Interstitial Mn in zinc-blende GaAs in F-43m was studied in r2SCAN with HSE06 band edges (remark: a lower state may be missing; spin-orbit coupling matters here, and is left out; less sure for a partly filled d or f shell), where its double donor level (+2/+1) above Ev equals 0.96 eV and its double donor level (+2/+1) below Ec equals 0.39 eV.
Within LAK on r2SCAN geometries, an O vacancy (charge +1; the missing O was bonded to 2 In and 1 Ga; nearest metals Ga at 1.7 Å, In at 2.0 Å, In at 2.1 Å, In at 3.1 Å and Ga at 3.2 Å) in amorphous mixed oxide of indium, gallium and zinc in the atomic proportions 4:2:3 (remark: not checked against measurements; a learned potential made the glass; this form is never the stable one in HSE06) is found to have an rms width of the whole ESR spectrum from In, Ga and H hyperfine coupling of 112.7 mT, a second-moment width √M2 of the full In, Ga and H ESR hyperfine envelope omitting the nucleus with the largest share of M2 of 63.8 mT and a spin delocalization (participation ratio, fraction of the ~170-atom cell) of 0.088.
Zn on Si's site next to Zn on Si's site in diamond cubic Si in Fd-3m (charge -1, spin 1/2, about C2h symmetry, nucleus: Si with 1 Zn at 2.33 Å and 3 Si at 2.33 to 2.36 Å, 4.02 Å from the atom with the most spin, mean of 2 alike) was studied in r2SCAN on HSE06 geometries (remark: probably depends on the cell's size), where its spin-up minus spin-down electron count in the atom's Voronoi cell equals 0.002 electrons.
Within r²SCAN, interstitial B at the Σ11 (113)[1-10] symmetric tilt grain boundary in fluorite NiSi2 (most stable solute configuration, Γ = 1/0.72 atoms/nm²) is found to have a nearest Si neighbor distance of the B solute of 1.93 Å, a nearest Ni neighbor distance of the B solute of 2.10 Å, a q_Bader of the B solute of -1.08 e and a Voronoi cell volume of the B solute of 10.7 Å³.
A Mo atom (in Cl4Mo; bonded to 4 Cl, and to 4 Al of the surface) of the adsorbed product of the step MoCl5 → MoCl4* + Cl* on pristine aluminum (111) substrate (θ = 0.91 nm⁻²) was studied in PBEsol ΔSCF on r2SCAN+rVV10 geometries (remark: its lab check passed, but had no case like this; its calibration, in a metal, may not carry over; the product may have lower forms; about the mean of a spin-split line; less sure for a transition metal in a compound), where its molybdenum 3d5/2 electron binding energy below the Fermi level after calibration against a single experimental peak equals 227.73 eV.
Mo/Ir(100) (single adatom) was studied in transition-state theory on PBEsol with r2SCAN+rVV10's prefactor (remark: the same calculation in r2SCAN+rVV10 missed its lab check on barriers), where its single-path hopping rate in the most favourable direction at 25 °C equals 3.1e-11 s⁻¹, its single-path hopping rate in the most favourable direction at 100 °C equals 1.3e-06 s⁻¹, its single-path hopping rate in the most favourable direction at 250 °C equals 0.26 s⁻¹ and its single-path hopping rate in the most favourable direction at 400 °C equals 220 s⁻¹.
the polar Pca2₁ phase of HfO2 with 6.25 cat.% Ce ((001) film, +3% biaxial strain, Hf30Ce2O64 SQS cell, single domain, axis 1 = long axis, axis 3 ∥ P (fluorite reference)) was studied in r2SCAN+rVV10 (remark: not checked against measurements), where its clamped-film piezoelectric coefficient d33,f along the film normal equals -7.84 pm/V.
Within B2GP-PLYP-D3(BJ)//ωB97X-D3(BJ), the gas-phase dissociative electron attachment e⁻ + SiMe3(OMe) → SiMe3⁻ + OCH3 (remark: not checked against measurements) is found to have a 0 K thermochemical threshold energy of 4.25 eV.
H abstraction from adsorbed SiH3OC(CH3)(CHC(CH3)(O)), giving SiH2OC(CH3)(CHC(CH3)(O))* + H*, on Pt(111) was studied in rev-vdW-DF2 (remark: this method missed its lab check; a lower, chelated state may have been missed; it probably has a faster way to split; the saddle is mainly another motion than the bond's breaking), where its Ea from the adsorbed reactant equals 0.00 eV.
Within DD-RSH-CAM, interstitial Ru in cubic BAs in F-43m (remark: a lower state may be missing; a charge may not be stable; this method missed its lab check) is found to have a minimum stable charge q_min of -1 e.
Within CCSD(T)//ωB97X-D3(BJ), e + SiF(OH)2 → OH + SiF(OH)+ + 2e (dissociative ionization, gas phase) (remark: not checked against measurements) is found to have a 0 K thermochemical threshold energy of 13.29 eV.
Within PBEsol on HSE06 geometries, an O vacancy (charge 0; 5.5 Å into the amorphous HfO2 from the interface; nearest its centre are Hf at 2.0 Å, Hf at 2.1 Å and Hf at 2.2 Å) in a stack of amorphous HfO2 film on amorphous SiO2 (remark: atoms' shifts narrowly missed their lab check; one small model of the interface) is found to have an initial-state Hf 4f XPS shift produced by the defect at a single atomic site 2.0 Å from its center of -0.12 eV, an initial-state Hf 4f XPS shift produced by the defect at a single atomic site 2.1 Å from its center of -0.34 eV, an initial-state Hf 4f XPS shift produced by the defect at a single atomic site 2.2 Å from its center of -0.04 eV, an initial-state O 1s XPS shift produced by the defect at a single atomic site 2.4 Å from its center of 0.23 eV, an initial-state O 1s XPS shift produced by the defect at a single atomic site 2.6 Å from its center of 0.13 eV and a defect-induced initial-state O 1s binding-energy shift for one atom 2.7 Å from the defect center (lower-valued of 2 site types at that distance) of -0.03 eV.